{"formula": "hydroxylated hexagonal-phase La2O3 (0001) (OH coverage = 10.0 nm⁻²)", "case": "reaction O-Ta(NtBu)(NEt2)2* + H2O → O-Ta(NtBu)(NEt2)(OH)* + HNEt2 (co-reactant's ligand exchange; following O-H* + Ta(NtBu)(NEt2)3 → O-Ta(NtBu)(NEt2)2* + HNEt2; the grafted Ta is bonded to one O and one OH of the surface), 1.20 nm² cell", "xc": "transition-state theory on r2SCAN+rVV10", "remark": "this method missed its lab check on barriers; the barrier may be largely the molecule's release from another site; the products lie above the transition state", "log10 of the rate constant of crossing the barrier in s⁻¹ (from the adsorbed state, 100 °C)": 11.0, "log10 of the rate constant of crossing the barrier in s⁻¹ (from the adsorbed state, 200 °C)": 11.4, "log10 of the rate constant of crossing the barrier in s⁻¹ (from the adsorbed state, 300 °C)": 11.7, "log10 of the rate constant of crossing the barrier in s⁻¹ (from the adsorbed state, 400 °C)": 11.9}
{"formula": "bare β-Ga2O3(010)", "case": "surface Ga atom (bonded to 3 O, and to O of the adsorbate; 0.1 Å above the adsorbate-free surface's top heavy atom) beside intact adsorbed hexafluoroacetylacetone (enol), coverage 0.73 per nm²", "xc": "r2SCAN ΔSCF on r2SCAN+rVV10 geometries", "remark": "its lab check passed, but had no case like this; the surface is metastable, as it has a lower form; at best metastable, as a reacted form is lower; a bond of the surface opens", "core-level Ga 2p3/2 binding-energy shift (relative to the substrate's own line) [eV]": 0.47, "initial-state part of the Ga 2p3/2 shift (relative to the substrate's own line) [eV]": 0.41, "final-state (screening) part of the Ga 2p3/2 shift (relative to the substrate's own line) [eV]": 0.06}